Formula & Case & Theory & Remark & Shortest S-Ir distance [Å] & Shortest S-S distance [Å] & Bader charge of the S solute [e] & Expansion normal to the boundary, relative to the clean one [Å] \\
\hline
S-decorated Σ9 (114)[1-10] symmetric tilt grain boundary in fcc Ir & interstitial solute, N/A = 3.19 nm⁻² & DFT (r2SCAN) & a lower structure may exist; the solute changed the boundary's structure & 2.28 & 2.72 & -0.26 & 0.31 \\